Simulation summary

compound  space group  functional  result
SrRh2(SeO3)4  P2/m  r2SCAN meta-GGA  average second-order on-site IFC of Sr atoms 92 N/m; average second-order on-site IFC of Rh atoms 495 N/m; average second-order on-site IFC of Se atoms 505 N/m; average second-order on-site IFC of O atoms 237 N/m
La$_5$Ru$_3$Al$_2$  I2$_1$3  r2SCAN meta-GGA  average second-order on-site IFC of La atoms 75 N/m; average second-order on-site IFC of Ru atoms 62 N/m; average second-order on-site IFC of Al atoms 98 N/m
Zr6Co16Ge7  Fm-3m  r2SCAN meta-GGA  average second-order on-site IFC of Zr atoms 148 N/m; average second-order on-site IFC of Co atoms 176 N/m; average second-order on-site IFC of Ge atoms 196 N/m
CuCoGaF$_6$  P$\bar{3}$1c  r²SCAN+U  average second-order on-site IFC of Cu atoms 42 N/m; average second-order on-site IFC of Co atoms 203 N/m; average second-order on-site IFC of Ga atoms 349 N/m; average second-order on-site IFC of F atoms 118 N/m
Ba$_2$InAlTe$_5$  Cmc2$_1$  r²SCAN+rVV10  average second-order on-site IFC of Ba atoms 61 N/m; average second-order on-site IFC of In atoms 77 N/m; average second-order on-site IFC of Al atoms 125 N/m; average second-order on-site IFC of Te atoms 78 N/m
Zr$_5$Pb$_3$Si  P6$_3$/mcm  r2SCAN meta-GGA  average second-order on-site IFC of Zr atoms 136 N/m; average second-order on-site IFC of Pb atoms 134 N/m; average second-order on-site IFC of Si atoms 166 N/m
orthorhombic SrCuO$_2$  -  r2SCAN meta-GGA  average second-order on-site IFC of Sr atoms 122 N/m; average second-order on-site IFC of Cu atoms 252 N/m; average second-order on-site IFC of O atoms 150 N/m
As2TeSe6  C2/m  r²SCAN+rVV10  average second-order on-site IFC of As atoms 97 N/m; average second-order on-site IFC of Te atoms 125 N/m; average second-order on-site IFC of Se atoms 77 N/m
Ag2 Hg1 Se2 Sn1 Te2  C2, no. 5  r²SCAN+rVV10  average second-order on-site IFC of Ag atoms 53 N/m; average second-order on-site IFC of Hg atoms 58 N/m; average second-order on-site IFC of Sn atoms 157 N/m; average second-order on-site IFC of Te atoms 105 N/m; average second-order on-site IFC of Se atoms 108 N/m
In$_6$IrO$_{12}$  R$\bar{3}$  r2SCAN meta-GGA  average second-order on-site IFC of In atoms 244 N/m; average second-order on-site IFC of Ir atoms 697 N/m; average second-order on-site IFC of O atoms 199 N/m
ZnBe$_3$Se$_4$  P$\bar{4}$3m  r2SCAN meta-GGA  average second-order on-site IFC of Zn atoms 129 N/m; average second-order on-site IFC of Be atoms 112 N/m; average second-order on-site IFC of Se atoms 162 N/m
Ca3SnTe4  P4/mmm  r²SCAN+rVV10  average second-order on-site IFC of Ca atoms 62 N/m; average second-order on-site IFC of Sn atoms 43 N/m; average second-order on-site IFC of Te atoms 68 N/m